DFT results

formula & space group & system & functional & orientationally averaged κ$_{lat}$ at 300 K from r2SCAN [W/m·K] & κ$_{lat}$ along the lowest-conductivity axis (T = 300 K, BTE, r²SCAN) [W/m·K] & κ$_{L}$ anisotropy (max/min) at 300 K from the r²SCAN phonon BTE & r2SCAN BTE mode-averaged phonon linewidth normalized by frequency at 300 K [%] & wave-like tunneling fraction of the lattice thermal conductivity at 300 K from the Boltzmann transport equation with r2SCAN [%] \\
\hline
YWN$_{2}$ & P$\bar{1}$ & temperature: 300 & Boltzmann equation in r2SCAN & 13.68 & 11.61 & 1.40 & 0.67 & 1.22 \\